Calculated properties

bare TiN (100) substrate, N atom (in C2H6N; bonded to 2 C, and to 2 Ti of the surface) of the adsorbed product of the step Hf(NMe2)3* → Hf(NMe2)2* + NMe2* (earlier: Hf(NMe2)4 dissociates at its bond to NMe2), θ = 0.86 nm⁻² | PBEsol ΔSCF on r2SCAN+rVV10 geometries (remark: not checked against measurements; the program warned about the relaxation's electronic state; the product may have lower forms) | BE(N 1s) + Φ(adsorbate-free surface) − BE(N 1s, N bonded to 2 C and Hf in Hf(NMe2)4 gas): -2.26 eV
(101)-oriented α-cristobalite SiO2 with a single-silanol surface concentration of 4.9 × 10¹⁴ cm⁻², N atom (in C10H31N5Ta; bonded to 2 C and Ta; one of 4 alike) of reacted Ta(NMe2)5 (turned into C10H31N5Ta (with H from the slab, on O)), θ = 0.61 nm⁻² | PBEsol ΔSCF on r2SCAN+rVV10 geometries (remark: not checked against measurements; other products may be lower) | N 1s core-level shift vs. N bonded to 2 C and Ta in gas-phase Ta(NMe2)5, averaged over 5 such atoms: 0.30 eV
bare GaAs (110) substrate, N atom (bonded to 2 C and Sn; one of 2 alike) of intact adsorbed Sn(NMe2)4, θ = 0.74 nm⁻² | r2SCAN ΔSCF on r2SCAN+rVV10 geometries (remark: not checked against measurements; partly dissociated, with a bond stretched by over 18%) | N 1s core-level shift (CLS) referenced to N with 2 C and one Sn as bonded neighbors in the isolated Sn(NMe2)4 molecule: -0.84 eV | initial-state contribution to ΔEB(N 1s), referenced to the N site with one Sn and 2 C neighbors in Sn[N(CH3)2]4(g): 0.83 eV | final-state (screening) part of the N 1s shift relative to N bonded to 2 C and Sn in gaseous Sn(NMe2)4: -1.67 eV
Si3N4/Al0.25Ga0.75N stack with interfaces on the polar Al0.25Ga0.75N faces, N atom (bonded to 4 Si at 1.75 to 1.99 Å; 2.8 Å from the defect's centre; 4.2 Å into the amorphous Si3N4 from the interface at the N face (000-1) of Al0.25Ga0.75N) at interstitial H (charge +1; 4.7 Å into the amorphous Si3N4 from the interface at the N face (000-1) of Al0.25Ga0.75N) in a stack | r2SCAN ΔSCF on HSE06 geometries (remark: atoms' shifts narrowly missed their lab check; one small model of the interface) | XPS binding-energy shift of N 1s from the same atom's defect-free value: 2.10 eV